Computed values

RPBE on rescaled r2SCAN geometries predicts that the complex formed by two interstitial oxygen atoms in CuAl2 (copper dialuminide) (space group I4/mcm) (θ phase, 96-atom host supercell, pair separation 2.59 Å, 2 common host neighbors, each O coordinated by 4 Al) (remark: not checked against measurements) has a binding energy (positive if they attract) of 0.382 eV.

r2SCAN meta-GGA predicts that the substitutional In-Pt pair (both on Ag sites) in Ag (silver) (space group Fm-3m) (supercell of 108 sites, pair distance 4.14 Å, ideal sites 4.11 Å apart, 4 shared host neighbours) (remark: this method missed its lab check on indium's pairs in Cu and Ag; may not be converged with the k-mesh) has a binding energy (positive if they attract) of -0.040 eV.

RPBE on r2SCAN+rVV10 geometries predicts that single Na atom on freestanding 1H-MoSe2 monolayer with one Se vacancy in the top Se layer (remark: the same calculation in r2SCAN+rVV10 missed its lab check) has a binding energy (at its deepest site, against the free atom, positive if bound) of 1.78 eV, an energy relative to the free atom (at the transition state for passing through) of 3.94 eV, an energy relative to an adatom on the pristine sheet (at its deepest site) of -1.23 eV and an energy relative to an adatom on the pristine sheet (at the transition state for passing through) of 4.48 eV.

rev-vdW-DF2 on r2SCAN+rVV10 geometries gives Hf single atom on freestanding 1H-MoS2 (monolayer) with a 21.8° tilt grain boundary of 5-7 dislocation cores and S-S bonds (remark: the same calculation in r2SCAN+rVV10 missed its lab check) a binding energy (at its deepest site, against the free atom, positive if bound) of 8.22 eV and an energy relative to an adatom on the pristine sheet (at its deepest site) of -5.61 eV.